When gaseous SO2H2 (name: dihydridodioxosulfur) is calculated with B2GP-PLYP-D3(BJ)//ωB97X-D3(BJ) (remark: the ion is at best metastable; a dipole-bound anion wouldn't show in this basis), the AEA is -0.15 eV.
We ran harmonic transition-state theory on RPBE//rev-vdW-DF2 on the surface step BH₃* + Cl* → BH₂* + HCl* on an Mo(110) slab carrying 8.9 preadsorbed Cl atoms per nm² (slab cell with a surface area of 1.12 nm²) (remark: the layer rearranges into a higher form than its reference, and a lower one may exist) and found that its log10(kf/s⁻¹) at 200 °C, per site at unit coverages is 6.0, its log10(kf/s⁻¹) at 300 °C, per site at unit coverages is 7.3, its log10(kf/s⁻¹) at 400 °C, per site at unit coverages is 8.3 and its base-10 logarithm of the per-site reverse rate constant in s⁻¹ at 300 °C and unit coverages is 1.1.
When one additional Cu atom in an amorphous SiO₂ network carrying one OH group per six Si atoms (charge state q = +1, electron chemical potential at midgap, average over the cells' most stable sites) is calculated with DD-PBE0 on r²SCAN geometries (remark: not checked against measurements; the glass is a bond-switching model), the incorporation energy relative to an isolated Cu atom is -2.52 eV.
When the gas-phase reaction Zn(tBu)Cl → ZnCl + tBu is calculated with r²SCAN-D4//PBE0-D3(BJ) (remark: the same calculation in ωB97M-V missed its lab check), the bond dissociation enthalpy at 298 K is 232.6 kJ mol⁻¹.